DFT results

## Al₂La (Fd3̄m), La vacancy defect
PBEsol + defect scattering theory results
remark: not checked against measurements
residual resistivity in the dilute limit: 29.8 μΩ cm per at.%

## polar orthorhombic (Pca21) HfO2 with Si on 6.25% of the cation sites, clamped to the polar phase's (001) plane at +1% biaxial strain, in its own lowest orientation, one quasi-random Hf30Si2O64 cell
HSE06 on r2SCAN+rVV10 geometries results
remark: not checked against measurements
calculated band gap (counting any defect levels): 6.12 eV

## *CHCC(C)CHCHC → *CCHCHC(C)CC + *H over Ir(211)
harmonic transition-state theory on RPBE//rev-vdW-DF2 results
log10 of the forward rate constant in s⁻¹ (200 °C): 4.2
log10 of the forward rate constant in s⁻¹ (300 °C): 5.9
log10 of the forward rate constant in s⁻¹ (400 °C): 7.1
log10 of the backward rate constant in s⁻¹ (300 °C, per site at unit coverages): 5.8

## the gas-phase reaction ReO3Et → ReO3 + Et
CCSD(T)//PBE0-D3(BJ) results
bond dissociation enthalpy at 298 K: 324.1 kJ/mol

## gas-phase reaction AlH2(OtBu) → AlH2 + OtBu
a collision-limit estimate on ωB97M(2)//PBE0-D3(BJ) results
remark: not checked against measurements
log10 of an upper bound on the high-pressure rate constant in s⁻¹ (200 °C): -35.9
log10 of an upper bound on the high-pressure rate constant in s⁻¹ (300 °C): -26.4
log10 of an upper bound on the high-pressure rate constant in s⁻¹ (400 °C): -19.7

## gas-phase dissociation Se(NEtMe)(OH)⁻ → Se(OH)⁻ + NEtMe
ωB97M-V//ωB97X-D3(BJ) results
remark: not checked against measurements
dissociation energy at 0 K: 0.70 eV

## an O vacancy near the interface of amorphous HfO2 on amorphous InGaZnO4, 0.7 Å into the amorphous HfO2 from interface 2, total charge +1, reaction: H in the O vacancy → the vacancy + H on a nearby anion
HSE06 results
remark: one path at one site in one model; not checked against measurements
forward barrier: 1.93 eV
reverse barrier: 0.51 eV
reaction energy (final less initial state): 1.42 eV

## an isolated pair of neutral Cu and Ta atoms, lowest electronic state found, head-on collision, by centre-of-mass energy
scalar-relativistic LDA results
remark: not checked against measurements; lacks spin-orbit coupling, which matters here
distance of closest approach (at 1 eV): 1.751 Å
distance of closest approach (at 3 eV): 1.669 Å
distance of closest approach (at 10 eV): 1.506 Å
distance of closest approach (at 30 eV): 1.303 Å
distance of closest approach (at 100 eV): 1.067 Å

## CH₃CH₂CH₂CH₃* on Al/Sc-terminated Al₃Sc(111)
rev-vdW-DF2 results
remark: this method missed its lab check on binding energies
harmonic free energy of adsorption at 10 Pa (200 °C): 0.71 eV
harmonic free energy of adsorption at 10 Pa (300 °C): 0.93 eV
harmonic free energy of adsorption at 10 Pa (400 °C): 1.16 eV

## isolated neutral Al–Sc diatomic system, lowest electronic state found, spin-unrestricted
scalar-relativistic r2SCAN results
expectation value of S² (0.15 Å apart): 2.01
expectation value of S² (0.2 Å apart): 2.00
expectation value of S² (0.25 Å apart): 2.00
expectation value of S² (0.3 Å apart): 2.00
expectation value of S² (0.35 Å apart): 0.00
expectation value of S² (0.4 Å apart): 0.00

## zinc oxide (ZnO) (P6₃mc), O-site F at an IDB* on the (101̄0) plane, charge +1
HSE06 on r2SCAN geometries results
remark: not checked against measurements
segregation energy (on the site nearest the fault plane, negative if bound): -0.151 eV

## Y2Ni3Si5 (Ibam), r2SCAN structure, axes c < a < b
HSE06 + Boltzmann transport with a constant mean free path results
remark: not checked against measurements
transverse orbital magnetoresistance Δρ/ρ (averaged over three axes, with field times mean free path at 100 T nm): 4.3 %
transverse orbital magnetoresistance Δρ/ρ (averaged over three axes, with field times mean free path at 1000 T nm): 90 %
longitudinal orbital magnetoresistance Δρ/ρ (averaged over three axes, with field times mean free path at 100 T nm): 2.0 %
longitudinal orbital magnetoresistance Δρ/ρ (averaged over three axes, with field times mean free path at 1000 T nm): 33 %

## gaseous PHBr2⁺, doublet, cation of: dibromophosphine
ωB97X-D3(BJ) results
Hirshfeld charge on the P atom: 0.40 e
Hirshfeld charge on the H atom: 0.10 e
Hirshfeld charge on each Br atom: 0.25 e
Hirshfeld spin population on the P atom: 0.56
Hirshfeld spin population on the H atom: 0.06
Hirshfeld spin population on each Br atom: 0.19

## (2×1)-reconstructed Si₀.₅Ge₀.₅(100) surface with each dimer atom capped by a single hydrogen atom, reaction Si-H* + Zr(NMe2)4 → Si-Zr(NMe2)3* + HNMe2 (ligand exchange on a hydrogen-ended surface), 1.22 nm² cell
HSE06-D3(BJ)//r2SCAN+rVV10 results
remark: not checked against measurements; one random arrangement of the alloy
adsorption energy before reaction (negative if bound): -0.83 eV
reaction energy (from the separated reactants to the separated products): -0.55 eV
reaction energy (from the separated reactants to the adsorbed products, before desorption): -0.83 eV
desorption energy of the gaseous product: 0.28 eV

## dissociative ionization of gaseous FeF₂(CO)₄ to FeF₂(CO)₃⁺ + CO + 2e⁻ by electron impact
B2GP-PLYP-D3(BJ)//ωB97X-D3(BJ) results
remark: not checked against measurements; a ground state's spin is unsure
thermochemical threshold energy at 0 K: 8.80 eV

## gas-phase dissociation TiCl3(OSiMe3) → TiCl2(OSiMe3) + Cl
r2SCAN-D4//ωB97X-D3(BJ) results
remark: not checked against measurements
bond dissociation energy at 0 K: 4.29 eV